crystal & space group & method & result \\
\hline
Zr$_{3}$FeGe$_{2}$ & #62 & r2SCAN & calculated band gap 0.00 eV \\
ZnFeO(AsO$_{4}$) & #19 & r2SCAN+U & cell volume per atom 12.7 Å3/atom \\
W$_{2}$B$_{3}$ & #44 & r2SCAN & G 241 GPa; Young modulus 586 GPa; Poisson's ratio ν 0.21; density 13.7 g/cc; hydrostatic bulk modulus 342 GPa; A$_{U}$ 0.06 \\
SrMg$_{2}$Al$_{2}$ & #139 & r2SCAN & L* (CIELAB colour) 80; CIELAB a* 8; CIELAB b* 4; C*$_{ab}$ 8 \\
Ca$_{2}$OsN$_{4}$ & #4 & r2SCAN & average electron effective mass 0.94 m_0 \\
Mg2CoAuN & P4/mmm & r2SCAN & heat of formation -0.46 eV per atom \\
PdVO$_{4}$ & #109 & r2SCAN & cell volume per atom 10.2 Å3/atom \\
YAlCO & R-3m & HSE06 & calculated direct gap E$_{g}$^dir 1.96 eV; calculated electronic band gap E$_{g}$ with SOC included 1.26 eV \\